First-principles data

- aqueous conversion of [MoO2(H2PO4)(OH)(H2O)2] (distorted octahedral, singlet, ligand bound by 1 phosphoryl O, protonated at phosphoryl O ×2) to [MoO2(H2PO4)(OH)(H2O)] (octahedral, singlet, ligand bound by 2 phosphoryl O, protonated at phosphoryl O ×2), balanced by liquid water; ligand, in any protonation state: phosphate: PBE0-D3(BJ)/SMD//B3LYP-D4 with no outer waters (remark: not checked against measurements) standard Gibbs energy change at 25 °C 3.1 kJ/mol
- wurtzite-type AlN with lutetium substituted on 33.3% of the cation sites, (0001) film, -1% biaxial strain, one Al32Lu16N48 SQS, single-domain: GGA-PBEsol (remark: the same calculation in r2SCAN+rVV10 missed its lab check) piezoelectric constant d33,f of a clamped film (along its normal) 8.51 pm/V
- amorphous Si3N4 with 4.3 NH2 and 4.3 NH per nm², reaction N-H* + TiBr4 → N-TiBr3* + HBr, 1.16 nm² cell, gas at 10 Pa: transition-state theory on rev-vdW-DF2//r2SCAN+rVV10 (remark: not checked against measurements; its edge-sharing tetrahedra may be unusually reactive; one patch of a glass that a learned potential made; the adsorbed by-product has given its proton to another atom; the slab has a lower form) Arrhenius activation energy of desorption of the gaseous product (250 °C) 0.51 eV, log10 of the rate constant of desorption of the gaseous product in s⁻¹ (250 °C) 11.3
- dissociation of PtOF into PtF and O in the gas phase: B2GP-PLYP-D3(BJ)//ωB97X-D3(BJ) (remark: not checked against measurements; a ground state's spin is unsure) bond dissociation energy at 0 K 4.33 eV
- amorphous indium gallium zinc oxide with an atomic ratio of In:Ga:Zn = 1:3:6, In atom (with a share of the trapped electrons; neighbours O at 2.16, 2.18, 2.24 and 2.43 Å; nearest metal Zn at 2.60 Å; 5.08 Å from the defect) at interstitial H (charge -1; as a hydroxyl; nearest metals Zn at 2.4 Å, Ga at 2.4 Å, Zn at 2.6 Å, Ga at 2.9 Å and Zn at 3.2 Å): HSE06 ΔSCF on r2SCAN geometries (remark: not checked against measurements; a learned potential made the glass; it may ionize in a larger cell; metals trap two of the electrons, and in HSE06 such forms are almost never as stable as charge +1; without the cell's charged background, about 0.2 eV higher per unit of positive charge) core-level In 3d binding-energy shift (relative to its element's mean in the defect-free film) -0.75 eV
- wurtzite GaN with Be on 8.33% of the cation sites and O on 8.33% of the anion sites, fully relaxed, single Ga44Be4N44O4 SQS: r2SCAN+rVV10 volume per cation site 22.03 Å³, c/a ratio 1.625, mean internal parameter u 0.3760
- α-cristobalite SiO2(101) with 4.9 single silanols per nm², reaction O-Sn(NMe2)3* + H → O-Sn(NMe2)2* + HNMe2 (ligand's removal by a hydrogen atom; following O-H* + Sn(NMe2)4 → O-Sn(NMe2)3* + HNMe2; the grafted Sn is bonded to one O of the surface), 1.63 nm² cell: transition-state theory on HSE06-D3(BJ)//r2SCAN+rVV10 with a ωB97M-V cluster correction (remark: not checked against measurements; a barrierless path may exist; a lower path may exist; the surface has already gained unpaired spins) log10 of the rate constant of crossing the barrier in s⁻¹ (from the adsorbed state, 100 °C) 1.0, log10 of the rate constant of crossing the barrier in s⁻¹ (from the adsorbed state, 200 °C) 3.6, log10 of the rate constant of crossing the barrier in s⁻¹ (from the adsorbed state, 300 °C) 5.3, log10 of the rate constant of crossing the barrier in s⁻¹ (from the adsorbed state, 400 °C) 6.5
- the gas-phase reaction HfBr3 → HfBr2 + Br: a collision-limit estimate on r2SCAN-D4//PBE0-D3(BJ) with Lindemann falloff (remark: not checked against measurements) log10 of an upper bound on the rate constant in s⁻¹ (300 °C, in 100 Pa of N2) -27.1
- Mg in hcp Ru at the symmetric tilt grain boundary with boundary plane (11-21) and rotation axis [1-100], 0.84 nm² per solute atom: r²SCAN (remark: only its sign was checked against measurements; the host has moments that may be an artifact) Rice-Wang change in the work of separation per solute atom (negative if embrittling) (solute left where the cleavage finds it) -1.18 eV, change in the work of separation per area (solute left where the cleavage finds it) -0.23 J/m²
- Si-terminated fluorite CoSi2(111) with one adsorbed Ta atom per cell, cut with its top layer 0.77 Å above the next (Co) layer, 147 Å² surface cell: PBEsol + Boltzmann transport (remark: the same calculation in r2SCAN missed its lab check on pure metals) diffuseness 1 - p of electron scattering (share of drift momentum lost, 0 if specular) 0.670, added resistivity times thickness per surface of a thick film 12.44 μΩ cm nm, diffuse-scattering cross-section per defect 49.2 Å², rise in resistivity times thickness over the clean surface's, scaled to one defect per nm² 9.15 μΩ cm nm
- dissociation of adsorbed CH2CO into adsorbed CHCO and H on Ir(111): RPBE//rev-vdW-DF2 activation barrier from the adsorbed reactant 0.26 eV, energy of the transition state relative to the gas-phase reactant -0.60 eV
- the reaction CH3CH2OH* + N(CH3)2* → HN(CH3)2* + CH3CH2O* on Mo(110): harmonic transition-state theory on r2SCAN+rVV10//rev-vdW-DF2 (remark: the same calculation in rev-vdW-DF2 missed its lab check on barriers) log10 of the forward rate constant in s⁻¹ (200 °C, per site at unit coverages) 7.6, log10 of the forward rate constant in s⁻¹ (300 °C, per site at unit coverages) 8.5, log10 of the forward rate constant in s⁻¹ (400 °C, per site at unit coverages) 9.1, log10 of the backward rate constant in s⁻¹ (300 °C, per site at unit coverages) 1.2
- zinc-blende GaAs in F-43m, Si on Ga's site next to a vacancy of As, charge 0, atom: As with 1 Si at 2.46 Å and 3 Ga at 2.46 to 2.47 Å, 2.5 Å from the defect: PBEsol ΔSCF on r2SCAN geometries (remark: such values missed their lab check; one k-point can split like atoms by about 0.3 eV) core-level As 3d binding-energy shift (relative to the perfect crystal) 0.01 eV
- non-crystalline Ga2O3, O atom (bonded to 3 Ga; 3.06 Å from the defect) at an O vacancy (charge 0; the missing O was bonded to 3 Ga; nearest metals Ga at 1.4 Å, Ga at 1.6 Å, Ga at 2.1 Å, Ga at 3.0 Å and Ga at 3.4 Å): HSE06 on r2SCAN geometries (remark: such values missed their lab check; a learned potential made the glass) quadrupole coupling C_Q of ¹⁷O 6.17 MHz
- Co(CO)3(NO)-adsorbed hydroxylated α-Al2O3 (0001) surface, 15.3 bridging OH groups/nm², molecular adsorption, coverage 0.73 nm⁻²: r2SCAN+rVV10 (remark: not checked against measurements) adsorption energy (negative if bound) -0.51 eV
- diamond cubic elemental silicon, N at a substitutional site next to Sn at a substitutional site, charge state +1, C_3v symmetry: r²SCAN (remark: may depend on the cell's size and k-points) mean distance from N to 3 Si neighbours (for the defect's N) 1.958 Å, net spin moment 0 μB
- InGaZnO4 (amorphous, quench rate = 270 K/ps), Zn atom (bonded to 6 O; 3.84 Å from the defect) at an O vacancy holding two H (charge 0; as two H on metals; the missing O was bonded to 1 In, 1 Ga and 2 Zn; nearest metals Ga at 1.8 Å, Zn at 2.0 Å, In at 2.2 Å, Zn at 2.3 Å and In at 3.6 Å): HSE06 on r2SCAN geometries (remark: such values missed their lab check; a learned potential made the glass) quadrupole coupling C_Q of ⁶⁷Zn -15.6 MHz
- cubic barium metastannate in Pm-3m: HSE06 on r2SCAN+rVV10 geometries calculated band gap 2.63 eV; vs experiment: band gap = 3.2 eV (perovskite)
- amorphous ternary oxide containing indium and gallium in a mole ratio of 3 to 1, In atom (bonded to 5 O; 3.50 Å from the defect) at interstitial H (charge -1; as H on metal; nearest metals In at 1.7 Å, Ga at 2.3 Å, In at 3.0 Å, Ga at 3.2 Å and Ga at 3.2 Å): r²SCAN (remark: not checked against measurements; a learned potential made the glass; the structure isn't a minimum in HSE06; usually not the lowest form at this charge; includes a lasting rearrangement of the glass; without the cell's charged background, about 0.2 eV higher per unit of positive charge; with the core hole its sign may differ) initial-state In 1s binding-energy shift (relative to its element's mean in the defect-free film) 0.01 eV, initial-state In 1s binding-energy shift (relative to the same atom without the defect) 0.27 eV
- HfO2(-111) (monoclinic, clean surface), C atom (in C2H5S; bonded to 2 H, C and S) of reacted EtSH (split into C2H5S (on Hf) and H (on O)), adsorbate coverage of 0.76 per nm²: r2SCAN ΔSCF on r2SCAN+rVV10 geometries (remark: not checked against measurements; other products may be lower) core-level C 1s binding-energy shift (relative to C bonded to 2 H, C and S in gaseous EtSH) -1.45 eV, initial-state part of the C 1s shift (relative to C bonded to 2 H, C and S in gaseous EtSH) 0.03 eV, final-state (screening) part of the C 1s shift (relative to C bonded to 2 H, C and S in gaseous EtSH) -1.48 eV
- the gas-phase dissociative ionization e⁻ + Li(OAc) → Li⁺ + OAc + 2 e⁻: CCSD(T)//ωB97X-D3(BJ) (remark: not checked against measurements) thermochemical threshold energy at 0 K 10.65 eV
- HNMe2 adsorbed on hydroxylated bixbyite In2O3(111), with 3.4 bridging OH per nm², molecular adsorption, coverage 0.56 nm⁻²: r2SCAN+rVV10 (remark: not checked against measurements) adsorption energy (negative if bound) -1.36 eV
- stack of α-In2Se3-type In2S3 (fourfold side down), α-In2Se3-type In2S3 (fourfold side up) and α-In2Se3-type In2S3 (fourfold side down) (bottom to top) in AbBcA BcAaB AbBcA stacking, stacking order: bottom → top, anions: uppercase: LDA (remark: not checked against measurements) valence band maximum relative to the vacuum above -6.970 eV, conduction band minimum relative to the vacuum above -6.274 eV
- the reaction Al(CH3)3F* → Al(CH3)3* + F* on Al-terminated RuAl(100): rev-vdW-DF2 (remark: this method puts whole depositions too far uphill) reaction energy (each species adsorbed separately) 0.20 eV